Computed values

MnAu₂Ga (space group Fm3̄m) was studied in GGA-PBEsol, where its DOS within ~0.2 eV of EF equals 0.400 states/eV per atom, its avg. Fermi velocity vF equals 7.915 10⁵ m/s, its spin polarization P close to the Fermi level equals -19.80 %, its elastic modulus C11 equals 134.1 GPa, its elastic modulus C12 equals 134.2 GPa and its elastic modulus C44 equals 50.25 GPa.